According to DD-PBE0 on HSE06 geometries, Ga-site Ca paired with an interstitial Li atom (Ca(Ga)–Li(i)) in monoclinic Ga2O3 (charge +1, spin 1/2, on the Ga site with 6 O at a mean 2.00 Å, about C1 symmetry, nucleus: Ga with 4 O at 1.80 to 1.91 Å, 1.91 Å from the atom with the most spin) has a ⁶⁹Ga quadrupole coupling constant of 36.9 MHz and an integrated spin magnetization in the atom's Voronoi volume of -0.005 electrons.
At the PBEsol on r2SCAN geometries level, Cr diffusion by exchange with a vacancy in NiAl (Pm-3m) (Al-site substitutional–vacancy pair, vacancy also on the Al site) (remark: the same calculation in r2SCAN missed its lab check) shows an extrinsic diffusion activation energy (fixed vacancy concentration) of 2.35 eV.
At the rev-vdW-DF2 level, an adlayer of OH on the Al termination of Ni2Al3(10-11) (surface cell area 1.21 nm²) (remark: the surface itself rearranges) shows a work function Φ at 8.3 nm⁻² of 3.39 eV, a Δq_Bader per adsorbate (mean, negative for electron gain) at 8.3 nm⁻² of -0.90 e, a work function Φ at 12.4 nm⁻² of 3.62 eV and a Δq_Bader per adsorbate (mean, negative for electron gain) at 12.4 nm⁻² of -0.88 e.
At the HSE06 ΔSCF on r2SCAN+rVV10 geometries level, a surface Hf atom (bonded to 5 O, and to N of the adsorbate; 0.8 Å below the adsorbate-free surface's top heavy atom) beside intact adsorbed NH3 on bare monoclinic HfO2(001) (coverage 0.95 per nm²) (remark: its lab check passed, but had no case like this; the surface is metastable, as it has a lower form; its calibration, in a metal, may not carry over; less sure for a transition metal in a compound) shows a Hf 4f7/2 binding energy (referenced to the vacuum level of the adsorbate-free surface, calibrated to one measured line) of 22.12 eV.
At the DFT-r2SCAN level, an In atom (bonded to 5 O; to 6 O without the defect; 2.64 Å from the defect) at an O vacancy (charge +2; the missing O was bonded to 3 In; nearest metals In at 2.5 Å, In at 2.6 Å, In at 2.6 Å, In at 3.4 Å and In at 3.4 Å) in amorphous In-Zn-O with In:Zn = 5:1 (remark: such values missed their lab check, which had only other elements; a learned potential made the glass) shows a C_Q(¹¹⁵In) of -246 MHz and a η_Q of 0.61.
At the DFT-HSE06 level, Mo-substitutional Bi in freestanding ML 2H-MoTe2 (remark: the defect holds the carrier little better than the perfect sheet does; a charge is only barely stable; such values missed their lab check) shows a (-1/-2) charge transition level above the VBM of 1.51 eV, a (-1/-2) charge transition level below the CBM of 0.06 eV and a (-1/-2) charge transition level relative to the vacuum level of -3.71 eV.
At the LAK on r2SCAN geometries level, a Zn atom (bonded to 4 O at 1.97 to 2.07 Å) in amorphous In-Zn oxide (In:Zn = 1:2) (defect-free, quenched sample 4) (remark: such values missed their lab check; a learned potential made the glass) shows a ⁶⁷Zn NQCC (C_Q) of 26.0 MHz.
According to DFT-r2SCAN, Si-site B paired with Si-site B (B(Si)–B(Si)) in zinc-blende SiC (polytype 3C, total charge Q = -1, local symmetry Cs) has a mean B–C distance over 3 neighbors of the defect B with the shorter nearest-C distance of 1.662 Å, a d(B–C) (4th shortest bond at the defect) of 1.673 Å and a total spin magnetic moment of 1 μ_B.
At the RPBE on rescaled PBEsol geometries level, a freestanding 0.68-nm-thick (111)-oriented thin film of Pt (Fm-3m) (slab of 3 atomic layers, ordered Cl adlayer (7.5 atoms/nm²) on the top surface, 300 K, transport along [10-1]) (remark: not checked against measurements; the adsorbed atoms are so close that they probably repel and overlap) shows a ballistic conductance per width G/W at -0.2 eV relative to the Fermi level of 12.8 G₀/nm, a ballistic conductance per width G/W at -0.1 eV relative to the Fermi level of 12.7 G₀/nm, a ballistic conductance per width G/W at +0.1 eV relative to the Fermi level of 11.8 G₀/nm and a ballistic conductance per width G/W at +0.2 eV relative to the Fermi level of 10.7 G₀/nm.
According to DFT-r2SCAN, an O atom (bonded to 1 In, 1 Ga and 1 Zn; 3.91 Å from the defect) at an O vacancy with one H 4.8 Å away (charge -1; as H on metal; the missing O was bonded to 1 In and 2 Zn; the metals nearest to the vacant site are In at 1.4 Å, Zn at 2.0 Å, Zn at 2.5 Å, Zn at 3.1 Å and Zn at 3.3 Å) in a-InGaZnO (In:Ga:Zn = 1:1:2) (remark: such values missed their lab check; a learned potential made the glass; metals trap two of the electrons, and in HSE06 such forms are almost never as stable as charge +1) has a NQCC C_Q for ¹⁷O of 5.42 MHz and a η_Q of 0.28.
At the G0W0@ωB97X-D3(BJ)//ωB97X-D3(BJ) level, gaseous Be(OH) (name: hydroxoberyllium) (remark: not checked against measurements) shows a binding energy of occupied level 1, counted from the highest, with levels of like energy grouped of 8.4 eV, a binding energy of occupied level 2, counted from the highest, with levels of like energy grouped of 12.6 eV, a binding energy of occupied level 3, counted from the highest, with levels of like energy grouped of 13.0 eV, a binding energy of occupied level 4, counted from the highest, with levels of like energy grouped of 18.1 eV and a binding energy of occupied level 5, counted from the highest, with levels of like energy grouped of 30.9 eV.
According to binary-encounter-Bethe (BEB) theory on G0W0 levels//ωB97X-D3(BJ), gaseous SnCl3(OAc) (name: (acetato)trichlorotin) (remark: not checked against measurements) has an E(σ_max) for electron-impact ionization of 76 eV.
According to PBE0-D3(BJ)/SMD//B3LYP-D4 with 12 explicit outer waters, the solution-phase equilibrium [LaF2(H2O)6]⁺ ⇄ [LaF2(OH)(H2O)4] + H⁺ + H2O (solvent: water) (remark: the same calculation in ωB97M-V/SMD missed its lab check; the method's mean absolute error on like measurements is 2.2 log units) has a dissociation constant (pKa, 25 °C) of 10.1.
At the rev-vdW-DF2//r2SCAN+rVV10 level, CF2 adsorbed on GaAs(100)-(2×2), ending in As dimers with one H each (coverage 0.78 per nm², intact) (remark: not checked against measurements; at best metastable, as a reacted form is lower in r2SCAN+rVV10; a bond of the surface opens) shows a binding energy to the surface (negative if bound) of -1.24 eV.
According to LAK on r2SCAN geometries, an O atom (bonded to 2 In and 2 Ga; to 1 In and 2 Ga without the defect; 3.43 Å from the defect) at an O vacancy (charge +2; the missing O was bonded to 3 Ga and 1 Zn; nearest metals Ga at 2.1 Å, Ga at 2.3 Å, Ga at 2.3 Å, Zn at 2.4 Å and Ga at 3.0 Å) in a-InGaZnO (In:Ga:Zn = 1:3:2) (remark: such values missed their lab check; a learned potential made the glass) has a NQCC C_Q for ¹⁷O of 3.67 MHz.
According to rev-vdW-DF2, the reaction Ir(C2H5)(CO)3* → Ir(CO)3* + C2H5* on Ir(111) (remark: this method missed its lab check; a ligand is bound by another atom than usual) has an activation barrier relative to the adsorbed reactant of 1.05 eV.
According to DFT-r2SCAN, H diffusion along the coincidence interface of Cu(111) with Ta-terminated trigonal Ta2N(0001) (lattices matched 13:9 by surface cells, in-plane rotation 13.9°, Ta2N lattice strained to fit by -1.2% and -1.2%) (remark: this method missed its lab check; an idealized interface) has an interstitial H migration energy along [-101] of 0.55 eV and an interstitial H migration energy along [1-21] of 0.55 eV.
According to PBEsol ΔSCF on r2SCAN+rVV10 geometries, an O atom (in C8H21HfO4; bonded to H, C and Hf; donating an H bond to O) of reacted Hf(OEt)4 (turned into C8H21HfO4 (with H from the slab, on O)) on α-cristobalite SiO2(101) with 4.9 single silanols per nm² (coverage 0.61 per nm²) (remark: not checked against measurements; other products may be lower) has a core-level O 1s binding-energy shift (relative to O bonded to C and Hf in gaseous Hf(OEt)4, a mean over 4 such atoms) of 2.05 eV.
According to PBEsol ΔSCF on HSE06 geometries, an O atom (bonded to 2 Hf at 2.00 to 2.26 Å and 2 Zr at 2.22 to 2.28 Å; 3.2 Å from the defect's centre; 2.4 Å into the orthorhombic Hf0.5Zr0.5O2 from the interface) at an O vacancy with added F (charge +1; 0.4 Å into the orthorhombic Hf0.5Zr0.5O2 from the interface) in a stack of orthorhombic Hf0.5Zr0.5O2(100) on amorphous SiO2 (remark: atoms' shifts narrowly missed their lab check; one small model of the interface; the alloy is an ordered stand-in) has a ΔE_B(O 1s) relative to the mean defect-free o-Hf0.5Zr0.5O2 line of 0.63 eV, a ΔE_IS(O 1s) relative to the mean line in defect-free o-Hf0.5Zr0.5O2 of 0.52 eV and a final-state relaxation contribution to the O 1s binding energy shift relative to the average for atoms inside pristine orthorhombic Hf0.5Zr0.5O2 of 0.11 eV.
According to r2SCAN with half a core hole, an O atom (neighbours Ga at 1.84 Å (which has 4 O), In at 2.08 Å (5 O), In at 2.19 Å (5 O); 2.13 Å from the defect) at an O vacancy (charge +2; the missing O was bonded to 2 In and 1 Ga; nearest metals Ga at 2.0 Å, In at 2.3 Å, In at 2.6 Å, Ga at 2.9 Å and Ga at 3.7 Å) in amorphous In-Ga-O with In:Ga = 2:1 (remark: such values missed their lab check; a learned potential made the glass) has an O K-edge onset energy relative to that of the same atom in the defect-free cell of -0.16 eV and an O K-edge XAS centroid shift vs. the same atom in the defect-free structure of -0.46 eV.
According to rev-vdW-DF2 on r2SCAN+rVV10 geometries, one Kr atom in La2Si2O7 with an amorphous structure (remark: not checked against measurements; a learned potential made the glass; in some cells a lower path may be missing, or the top is approximate, as no saddle converged, or what the saddle joins is unconfirmed, or one of the path's saddles is unconfirmed, so the barrier may be too low, or the energy may include a settling of the glass, or the gas only turns or shifts at the saddle) has a median permeation activation energy E_P (5 cells, maximum along the most favorable pathway through the glass, measured from the free gas) of 3.31 eV.
According to r2SCAN ΔSCF, substitutional Be paired with substitutional N (Be(C)–N(C)) in C (Fd-3m) (charge -1, atom: Be with 3 C at 1.64 Å and 1 N at 1.65 Å, part of the defect) (remark: such values missed their lab check, which had only other elements; one k-point can split like atoms by about 0.3 eV; functionals differ on Be's initial-state shifts) has an initial-state component of the Be 1s XPS chemical shift, referenced to beryllium substituting for carbon in the -2 charge state of 1.83 eV and a Be 1s XPS shift due to final-state effects (referenced to beryllium substituting for carbon in the -2 charge state) of 0.15 eV.
At the r2SCAN with semicore states level, an O atom (bonded to 1 In, 2 Ga and 1 Zn at 1.88 to 2.32 Å) in amorphous In-Ga-Zn oxide (In:Ga:Zn = 1:2:1) (defect-free, quenched sample 7) (remark: such values missed their lab check; a learned potential made the glass) shows a NQCC C_Q for ¹⁷O of 3.20 MHz.
According to r2SCAN+rVV10, an m-ZrO2 (001) slab in vacuum (P21/c, 6 cation layers) (bare 2×1 supercell of 54 Å² with 1 Ce substituting for Zr, dopants in the surface cation layer) (remark: not checked against measurements; the k-mesh can miss a band edge) has an ionisation potential of the dopant-side surface of 7.58 eV, an ionization potential on the side away from the dopants of 8.11 eV, a surface electron affinity on the side of the slab closer to the dopants of 5.39 eV, an electron affinity of the far surface of 5.92 eV and a calculated energy band gap (counting any surface states) of 2.20 eV.